At the DFT-HSE06 level, interstitial H near the interface of amorphous SiO$_{2}$ on amorphous InGaZnO$_{4}$ (model 2) (0.4 Å inside a-SiO$_{2}$ from interface 2, coordinated by 1 O (q = +1) or 1 Zn (q = -1)) (remark: one site in one model; a metastable level; the H stays a proton, with its electrons on the stack's own atoms; its depth differs with its charge; this method missed its lab check) shows a 0/-1 trap level above the valence band edge of amorphous InGaZnO$_{4}$ of 2.14 eV, a trap level (0/-1) below E$_{C}$ of a-InGaZnO$_{4}$ of 0.48 eV, a 0/-1 trap level above the valence band edge of amorphous SiO$_{2}$ of 2.89 eV and a trap level (0/-1) below E$_{C}$ of a-SiO$_{2}$ of 4.58 eV.